Calculations on the reaction CH2NH* → CH2* + NH* on Mo/Si-terminated tetragonal MoSi2(110) with harmonic transition-state theory on optB88-vdW//rev-vdW-DF2 (remark: the same calculation in rev-vdW-DF2 missed its lab check on barriers) yield a log10 of the forward rate constant in s⁻¹ (200 °C) of 0.2, a log10 of the forward rate constant in s⁻¹ (300 °C) of 2.7, a log10 of the forward rate constant in s⁻¹ (400 °C) of 4.4, a log10 of the backward rate constant in s⁻¹ (300 °C, per site at unit coverages) of -3.8 and a log10 of the reaction probability per collision from the gas (300 °C) of 0.0.